Computed values

O vacancy in the vicinity of the a-InGaZnO4/a-Al2O3 interface, in the amorphous Al2O3, 5.1 Å away from interface 1 | HISS (remark: one site in one model; shallow levels aren't counted; a nearby site is lower; a lower state of another sort isn't counted; a lower structure may be missing) | stable charge state q for any EF in the a-InGaZnO4 gap: 2 e
O vacancy in the vicinity of the a-InGaZnO4/a-HfO2 interface, mixed Ga/In/Zn coordination (1/1/1), 2.7 Å inside a-InGaZnO4 from interface 1 | HSE (remark: one site in one model; shallow levels aren't counted; a lower structure may be missing) | stable charge state q for any EF in the a-InGaZnO4 gap: 2 e
Al on Ga's site with added H near the interface of amorphous SiO2 on amorphous InGaZnO4 (model 2), 2.3 Å into the amorphous InGaZnO4 from interface 1 | r²SCAN (remark: one site in one model; shallow levels aren't counted) | stable charge state q for any EF in the a-InGaZnO4 gap: 1 e